Calculated properties

optB88-vdW predicts that MnCo4Pd (No. 10) has a near-Fermi-level density of states (DOS, window half-width ≈ 0.2 eV) of 0.912 states/eV per atom, a spin polarisation of the electronic states near the Fermi level of -56.21 % and a maximum atom-resolved spin moment of 3.340 Bohr magnetons.
rev-vdW-DF2 gives RhPtCu4 (No. 123) a near-Fermi-level density of states (DOS, window half-width ≈ 0.2 eV) of 0.774 states/eV per atom.
vdW-DF3-opt1 predicts that Zr3SiSe (No. 63) (+2.4% biaxial strain in the (001) plane, other dimensions held) has a near-Fermi-level density of states (DOS, window half-width ≈ 0.2 eV) of 0.678 states/eV per atom, an energy relative to the unstrained structure of 17.23 meV/atom and a direction-averaged in-plane stress σ_ip (positive for tension) of 5.280 GPa.
r2SCAN+rVV10 predicts that VWS2Se2 (No. 8) (on the lattice of MoWS2Se2) has a near-Fermi-level density of states (DOS, window half-width ≈ 0.2 eV) of 0.471 states/eV per atom.
DFT (LDA) predicts that Ni3AgN (No. 221) (+3% biaxial strain in the (001) plane, other dimensions held) has a near-Fermi-level density of states (DOS, window half-width ≈ 0.2 eV) of 1.074 states/eV per atom and a maximum atom-resolved spin moment of 0.000 Bohr magnetons.
DFT-PBEsol gives RuPtO4 (No. 65) (-1.2% biaxial strain in the (001) plane) a near-Fermi-level density of states (DOS, window half-width ≈ 0.2 eV) of 0.630 states/eV per atom, an energy relative to the unstrained structure of 3.836 meV/atom and a direction-averaged in-plane stress σ_ip (positive for tension) of -4.897 GPa.
DFT-HSE06 gives W2B (No. 140) (+3% uniaxial strain along [100]) a near-Fermi-level density of states (DOS, window half-width ≈ 0.2 eV) of 0.426 states/eV per atom, an energy relative to the unstrained structure of 14.88 meV/atom and a σ (uniaxial, tension positive) of 12.81 GPa.
HISS gives Rh2AlSi2 (P-3m1) (on the lattice of Ni2AlSi2) a near-Fermi-level density of states (DOS, window half-width ≈ 0.2 eV) of 0.150 states/eV per atom.